Simulation summary

| compound | space group | method | result |
|---|---|---|---|
| KSrScBr6 | P-31c | r2SCAN+rVV10 | modulus of the strontium nuclear quadrupole coupling e²Qq/h 17.8 MHz; highest-frequency Sr NQR line 2.97 MHz; main component Vzz of the EFG tensor at Sc -0.22 ×10²¹ V/m²; η of the EFG at Sc 0.00; modulus of the scandium nuclear quadrupole coupling e²Qq/h 1.18 MHz; highest-frequency Sc NQR line 0.253 MHz |
| ReSi2O3(PO4)3 | P-1 | r2SCAN meta-GGA | stiffness coefficient c11 125 GPa; stiffness coefficient c12 2.2 GPa; stiffness coefficient c13 19.2 GPa; stiffness coefficient c22 119 GPa; stiffness coefficient c23 20.0 GPa; stiffness coefficient c33 65.4 GPa |
| YMn2CP | Cmcm | r2SCAN meta-GGA | solar absorptivity of the opaque material 49 %; light transmittance τv of a 10 nm layer 28 %; spectral width of the hyperbolic regime 0.00 eV; average interband ε₂ between 800 and 2500 nm 30 |
| Sr2Ir4ZnGa3 | P-4m2 | r2SCAN meta-GGA | absorption cross section per unit volume of a small sphere in water from 400 to 700 nm 16 μm²/μm³; absorption cross section per unit volume of a small sphere in water from 700 to 1350 nm 5.3 μm²/μm³ |
| Ag5BiS5 | C2/m | HSE06 hybrid DFT | calculated band gap 0.00 eV |
| Sr2Au2Sn3 | Cmcm | r2SCAN meta-GGA | calculated band gap 0.00 eV |
| Co2ZnAl | Fm-3m | r2SCAN meta-GGA | shortest Co–Al bond length 2.46 Å; shortest Co–Zn bond length 2.46 Å |
| FrPdIO6 | P312 | r2SCAN meta-GGA | electron effective mass in the ab plane 2.1 m₀; electron effective mass along [001] 11 m₀ |
| Rb2Mg2HF5 | P4/mmm | r2SCAN meta-GGA | main component Vzz of the EFG tensor at Rb 0.46 ×10²¹ V/m²; η of the EFG at Rb 0.15; modulus of the rubidium nuclear quadrupole coupling e²Qq/h 1.47 MHz; highest-frequency Rb NQR line 0.737 MHz; main component Vzz of the EFG tensor at H 0.46 ×10²¹ V/m²; η of the EFG at H 0.00 |
| TaCr2Si6 | C222 | r2SCAN meta-GGA | stiffness coefficient c44 148 GPa; stiffness coefficient c55 159 GPa; stiffness coefficient c66 158 GPa |
| Rb3HgMn2Cl9 | P-3m1 | r2SCAN+U+rVV10 | main component Vzz of the EFG tensor at Mn 0.102 ×10²¹ V/m²; η of the EFG at Mn 0.00; modulus of the manganese nuclear quadrupole coupling e²Qq/h 0.818 MHz; highest-frequency Mn NQR line 0.245 MHz |
| TiFeGa2 | P4/mmm | r2SCAN meta-GGA | bare plasma frequency ωpl 2.47 eV; rms Fermi velocity ⟨v_F²⟩^(1/2) 3.58 ×10⁵ m/s; ρ0λ product 32.2 ×10⁻¹⁶ Ω m²; minimum unscreened plasma frequency 2.45 eV; maximum plasma frequency 2.51 eV; best-axis ρλ 30.1 ×10⁻¹⁶ Ω m² |